r2SCAN meta-GGA gives Cd2Mg6S5Te3 (P3m1) a crystallographic density D$_x$ of 3.510 g/cm^3, a mean nearest-neighbour distance of 2.548 angstrom, a unit-cell parameter a of 4.237 angstrom, a lattice constant c of 27.80 angstrom and a mean Mg-site bond distance (CN = 4) of 2.597 angstrom. r2SCAN meta-GGA predicts that MnFeNi$_4$ (#47) has a DOS within ~0.2 eV of E$_F$ of 0.769 states/eV per atom, a spin polarization near E$_F$ of -53.54 % and a largest single-site spin moment (m$_{max}$) of 3.393 μ_B. r2SCAN meta-GGA gives La$_2$NiAl$_4$Ge$_2$ (#139) a unit-cell parameter a of 4.258 angstrom, a lattice constant c of 19.97 angstrom, a crystallographic density D$_x$ of 5.409 g/cm^3 and a mean nearest-neighbour distance of 2.682 angstrom. DFT (PBEsol) predicts that VMn2Si (P4/mmm) (+1.5% biaxial strain in the (001) plane) has a unit-cell parameter a of 3.976 angstrom, a lattice constant c of 2.836 angstrom, a crystallographic density D$_x$ of 6.999 g/cm^3, a mean nearest-neighbour distance of 2.442 angstrom, a min. Mn–1NN distance of 2.442 angstrom and a largest Mn–ligand distance in the first coordination shell of 2.442 angstrom.